{"formula": "clean cubic TaN(100) in a distorted geometry", "case": "surface Ta atom (bonded to 5 N, and to Cl of the adsorbate; 0.6 Å below the adsorbate-free surface's top heavy atom; one of 3 alike) beside reacted SiHCl3 (split into Cl2HSi (on Ta) and Cl (on Ta)), at a coverage of 0.65/nm²", "xc": "r2SCAN+rVV10", "remark": "the thin slab distorts; the surface is metastable, as it has a lower form; other products may be lower", "length of the shortest tantalum–nitrogen bond [Å]": 2.17, "d_max(Ta–N) [Å]": 2.29, "bond length between surface Ta and adsorbate Cl [Å]": 2.68}